Calculated properties

## HfTeSe2S2 (P-1)
SCAN results
remark: doubtful: it includes the strain energy of another functional's geometry
mixing energy relative to HfTeSe4 and HfTeS4 in the C2/m structure: 3.295 meV/atom